SOGGA gives the (110) surface of MnFe2CoNi2 [P4/mmm] (5.2 Å film) (remark: doubtful: it includes the strain energy of another functional's geometry) an E_surf of 2.80 J/m².

EAM (force field) gives CuAg(100) surface [No. 129] (8.5 Å film) an E_surf of 1.16 J/m².

MACE-MPA-0+D3(BJ) (machine-learned potential) predicts that Ba2SiO2S2(010) surface [No. 11] (12.1 Å film) has an E_surf of 0.66 J/m².

SOGGA gives ZnZr4Hf(101) surface [No. 123] (12.2 Å film) (remark: doubtful: it includes the strain energy of another functional's geometry) an E_surf of 1.99 J/m².